Formula  Space group  Theory  Density [g/cc]  Average nearest-neighbor distance [Å]  Unit-cell parameter a [Å]  c-axis length [Å]  Shortest Ni nearest-neighbor distance [Å]  experiment
hcp Ni  P63/mmc  DFT (PBEsol)  9.378  2.443  2.443  4.020  2.443  a = 2.495, c = 4.048 Å (hcp, 298 K); Ni (Fm-3m): density = 8.902 g/cm³ (99.95% pure)